Task: estimate the HSE06 result for Ga on Pb's site in Pb2ZrTiO6 [R3m] (on the 3a site with 9 O neighbours at a mean 2.77 Å).
Answer: nearest-neighbor Ga-O distance (charge state +1) 1.88 Å, magnitude of the Ga displacement from its lattice site for defect charge +1 1.38 Å, nearest-neighbor Ga-O distance (charge state -1) 2.14 Å and magnitude of the Ga displacement from its lattice site for defect charge -1 0.26 Å

Task: estimate the DD-RSH-CAM result for Ga on Ta's site in ferroelectric LiTaO3 [R3c].
Answer: nearest-neighbor Ga-O distance (charge state +4) 1.78 Å, magnitude of the Ga displacement from its lattice site for defect charge +4 1.61 Å, nearest-neighbor Ga-O distance (charge state +3) 1.79 Å, magnitude of the Ga displacement from its lattice site for defect charge +3 1.52 Å, nearest-neighbor Ga-O distance (charge state +1) 1.82 Å and magnitude of the Ga displacement from its lattice site for defect charge +1 0.56 Å

Q: What does r2SCAN give for gallium at the cerium position in ceria (cerium dioxide)?
A: The nearest-neighbor Ga-O distance (charge state -1) is 1.96 Å and the magnitude of the Ga displacement from its lattice site for defect charge -1 is 0.01 Å.

Q: What does HSE06 give for gallium at the hafnium position in ordered Hf₀.₅Zr₀.₅O₂ [Cmmm] (remark: this charge state isn't settled)?
A: The nearest-neighbor Ga-O distance (charge state +2) is 1.83 Å, the magnitude of the Ga displacement from its lattice site for defect charge +2 is 0.49 Å, the nearest-neighbor Ga-O distance (charge state +1) is 1.87 Å, the magnitude of the Ga displacement from its lattice site for defect charge +1 is 0.34 Å, the nearest-neighbor Ga-O distance (charge state -1) is 2.04 Å and the magnitude of the Ga displacement from its lattice site for defect charge -1 is 0.01 Å.

Task: estimate the r2SCAN result for Ga on Zr's site in ZrO2 [Pca21] (remark: this charge state isn't settled).
Answer: nearest-neighbor Ga-O distance (charge state -3) 2.12 Å and magnitude of the Ga displacement from its lattice site for defect charge -3 0.15 Å

Q: What does HSE06 give for Ga on Sc's site in cubic Sc2O3 [Ia-3] (on the 8a site with 6 O neighbours at a mean 2.12 Å) (remark: this charge state isn't settled)?
A: The nearest-neighbor Ga-O distance (charge state +2) is 1.87 Å, the magnitude of the Ga displacement from its lattice site for defect charge +2 is 0.32 Å, the nearest-neighbor Ga-O distance (charge state 0) is 2.04 Å, the magnitude of the Ga displacement from its lattice site for defect charge 0 is 0.00 Å, the nearest-neighbor Ga-O distance (charge state -2) is 2.37 Å and the magnitude of the Ga displacement from its lattice site for defect charge -2 is 0.26 Å.

Q: What does r2SCAN give for gallium at the yttrium position in trigonal yttrium oxyfluoride (remark: this charge state isn't settled)?
A: The nearest-neighbor Ga-O distance (charge state +3) is 1.84 Å, the magnitude of the Ga displacement from its lattice site for defect charge +3 is 0.67 Å, the nearest-neighbor Ga-O distance (charge state +2) is 1.88 Å, the magnitude of the Ga displacement from its lattice site for defect charge +2 is 0.53 Å, the nearest-neighbor Ga-O distance (charge state +1) is 1.86 Å and the magnitude of the Ga displacement from its lattice site for defect charge +1 is 0.42 Å.